[PBEsol on r2SCAN+rVV10 geometries] short-circuited Mo(110)/Pca2_1-Hf₀.₅Zr₀.₅O₂(001)/Mo(110) heterostructure, 8 cation planes thick, ordered alloy, bcc Mo strained to fit the film, abrupt single-domain model, polarization counted from cubic fluorite, with 1 O removed for each outermost cation at its top interface, polarized away from the top interface (remark: not checked against measurements; includes any change in the interface's reconstruction): energy change from the stoichiometric interface (relative to O2 at 0 K, uncorrected) = 4.30 eV per O removed
[r2SCAN+rVV10] short-circuited Ru(0001)/Pca2_1-Hf₀.₅Zr₀.₅O₂(111)/Ru(0001) heterostructure, 6 cation planes thick, ordered alloy, hcp Ru strained to fit the film, abrupt single-domain model, polarization counted from cubic fluorite, with 1/4 O removed for each outermost cation at its top interface, polarized toward the top interface (remark: not checked against measurements; includes any change in the interface's reconstruction): energy change from the stoichiometric interface (relative to O2 at 0 K, uncorrected) = 4.14 eV per O removed